an isolated Ga⁰–Ta⁰ atom pair (lowest-energy state found, with respect to the isolated atoms) was studied in scalar-relativistic r2SCAN (remark: not checked against measurements), where its interaction energy (0.8 Å apart) equals 447.4 eV and its interaction energy (0.9 Å apart) equals 269.7 eV.

an isolated pair of neutral H and Cr atoms (lowest electronic state found, relative to the separate atoms) was studied in scalar-relativistic MP2 (remark: not checked against measurements), where its interaction energy (0.8 Å apart) equals 12.82 eV, its interaction energy (0.9 Å apart) equals 7.453 eV, its interaction energy (1 Å apart) equals 3.925 eV, its interaction energy (1.1 Å apart) equals 1.592 eV, its interaction energy (1.2 Å apart) equals 0.091 eV and its interaction energy (1.3 Å apart) equals -0.808 eV.

an isolated He⁰–Fe⁰ atom pair (lowest-energy state found, with respect to the isolated atoms) was studied in scalar-relativistic ωB97M-V (remark: not checked against measurements), where its interaction energy (0.05 Å apart) equals 10377.0 eV, its interaction energy (0.07 Å apart) equals 6554.9 eV, its interaction energy (0.1 Å apart) equals 3871.6 eV, its interaction energy (0.125 Å apart) equals 2727.1 eV, its interaction energy (0.15 Å apart) equals 2018.1 eV and its interaction energy (0.2 Å apart) equals 1199.6 eV.

an isolated pair of neutral Be and Sr atoms (lowest electronic state found, relative to the separate atoms) was studied in scalar-relativistic LDA (remark: not checked against measurements), where its interaction energy (1.4 Å apart) equals 9.486 eV, its interaction energy (1.5 Å apart) equals 7.076 eV, its interaction energy (1.6 Å apart) equals 5.419 eV, its interaction energy (1.8 Å apart) equals 3.287 eV, its interaction energy (2 Å apart) equals 2.025 eV and its interaction energy (2.2 Å apart) equals 1.317 eV.

Within scalar-relativistic MP2, an isolated Zr⁰–Pb⁰ atom pair (lowest-energy state found, with respect to the isolated atoms) (remark: not checked against measurements; lacks spin-orbit coupling, which matters here) is found to have an interaction energy (2 Å apart) of 3.623 eV, an interaction energy (2.2 Å apart) of -0.201 eV and an interaction energy (2.4 Å apart) of -1.035 eV.

Within scalar-relativistic r2SCAN, an isolated pair of neutral Sb and Tl atoms (lowest electronic state found, relative to the separate atoms) (remark: not checked against measurements) is found to have an interaction energy (0.4 Å apart) of 8893.6 eV, an interaction energy (0.45 Å apart) of 6234.2 eV, an interaction energy (0.5 Å apart) of 4527.4 eV, an interaction energy (0.6 Å apart) of 2552.3 eV, an interaction energy (0.7 Å apart) of 1483.4 eV and an interaction energy (0.8 Å apart) of 893.5 eV.

an isolated Cl⁰–La⁰ atom pair (lowest-energy state found, with respect to the isolated atoms) was studied in scalar-relativistic CCSD(T) (remark: not checked against measurements), where its interaction energy (0.4 Å apart) equals 3048.7 eV, its interaction energy (0.45 Å apart) equals 2217.5 eV, its interaction energy (0.5 Å apart) equals 1657.7 eV, its interaction energy (0.6 Å apart) equals 951.9 eV, its interaction energy (0.7 Å apart) equals 574.9 eV and its interaction energy (0.8 Å apart) equals 373.3 eV.

Within scalar-relativistic CCSD(T), an isolated Rb⁰–Hf⁰ atom pair (lowest-energy state found, with respect to the isolated atoms) (remark: not checked against measurements; lacks spin-orbit coupling, which matters here) is found to have an interaction energy (1.1 Å apart) of 146.7 eV, an interaction energy (1.2 Å apart) of 97.88 eV, an interaction energy (1.3 Å apart) of 66.64 eV, an interaction energy (1.4 Å apart) of 45.87 eV, an interaction energy (1.5 Å apart) of 31.98 eV and an interaction energy (1.6 Å apart) of 22.42 eV.

an isolated Sb⁰–Hg⁰ atom pair (lowest-energy state found, with respect to the isolated atoms) was studied in scalar-relativistic CCSD(T) (remark: not checked against measurements), where its interaction energy (2.6 Å apart) equals 0.441 eV, its interaction energy (2.8 Å apart) equals 0.173 eV and its interaction energy (3 Å apart) equals 0.058 eV.

Within scalar-relativistic LDA, an isolated Ge⁰–Tl⁰ atom pair (lowest-energy state found, with respect to the isolated atoms) (remark: not checked against measurements) is found to have an interaction energy (0.8 Å apart) of 558.2 eV, an interaction energy (0.9 Å apart) of 344.1 eV and an interaction energy (1 Å apart) of 214.0 eV.

an isolated pair of neutral Si and Tl atoms (lowest electronic state found, relative to the separate atoms) was studied in scalar-relativistic ωB97M-V (remark: not checked against measurements), where its interaction energy (0.25 Å apart) equals 10550.9 eV, its interaction energy (0.3 Å apart) equals 6774.0 eV, its interaction energy (0.35 Å apart) equals 4572.1 eV, its interaction energy (0.4 Å apart) equals 3192.7 eV, its interaction energy (0.45 Å apart) equals 2276.2 eV and its interaction energy (0.5 Å apart) equals 1654.6 eV.

Within scalar-relativistic Hartree-Fock, an isolated Cd⁰–Ba⁰ atom pair (lowest-energy state found, with respect to the isolated atoms) (remark: not checked against measurements) is found to have an interaction energy (2.4 Å apart) of 3.590 eV, an interaction energy (2.6 Å apart) of 2.192 eV, an interaction energy (2.8 Å apart) of 1.361 eV, an interaction energy (3 Å apart) of 0.893 eV, an interaction energy (3.25 Å apart) of 0.625 eV and an interaction energy (3.5 Å apart) of 0.400 eV.

an isolated pair of neutral Ca and Rh atoms (lowest electronic state found, relative to the separate atoms) was studied in scalar-relativistic r2SCAN (remark: not checked against measurements), where its interaction energy (1.2 Å apart) equals 39.58 eV, its interaction energy (1.3 Å apart) equals 22.96 eV, its interaction energy (1.4 Å apart) equals 12.41 eV, its interaction energy (1.5 Å apart) equals 5.863 eV, its interaction energy (1.6 Å apart) equals 1.930 eV and its interaction energy (1.8 Å apart) equals -1.523 eV.

Within scalar-relativistic ωB97M-V, an isolated Ru⁰–In⁰ atom pair (lowest-energy state found, with respect to the isolated atoms) (remark: not checked against measurements) is found to have an interaction energy (2.4 Å apart) of -1.393 eV.

an isolated K⁰–Ga⁰ atom pair (lowest-energy state found, with respect to the isolated atoms) was studied in scalar-relativistic MP2 (remark: not checked against measurements), where its interaction energy (1.1 Å apart) equals 64.94 eV, its interaction energy (1.2 Å apart) equals 44.06 eV, its interaction energy (1.3 Å apart) equals 30.18 eV, its interaction energy (1.4 Å apart) equals 20.95 eV, its interaction energy (1.5 Å apart) equals 14.78 eV and its interaction energy (1.6 Å apart) equals 10.57 eV.

an isolated Li⁰–Fe⁰ atom pair (lowest-energy state found, with respect to the isolated atoms) was studied in scalar-relativistic ωB97M-V (remark: not checked against measurements), where its interaction energy (0.3 Å apart) equals 705.6 eV, its interaction energy (0.35 Å apart) equals 476.9 eV, its interaction energy (0.4 Å apart) equals 334.6 eV, its interaction energy (0.45 Å apart) equals 242.7 eV, its interaction energy (0.5 Å apart) equals 180.9 eV and its interaction energy (0.6 Å apart) equals 105.4 eV.